DFT results

Within DFT-r2SCAN, an O atom (bonded to 1 In, 1 Ga and 1 Zn; to 1 In, 1 Ga and 2 Zn without the defect; 2.79 Å from the defect) at an O vacancy holding one H (charge -1; as H on metal; the missing O was bonded to 2 In and 1 Ga; nearest metals In at 1.4 Å, In at 2.1 Å, Ga at 2.7 Å, Ga at 3.2 Å and Zn at 3.2 Å) in low-density a-InGaZnO4 (ρ = 5.53 g/cm³) (remark: not checked against measurements; a learned potential made the glass; it may ionize in a larger cell; metals trap two of the electrons, and in HSE06 such forms are almost never as stable as charge +1; without the cell's charged background, about 0.2 eV higher per unit of positive charge; with the core hole its sign may differ) is found to have an O 1s XPS binding energy shift (initial-state approximation) referenced to the mean of all O sites in the defect-free film of 0.16 eV and an initial-state O 1s core-level binding energy shift relative to the same atom in the defect-free structure of 0.01 eV.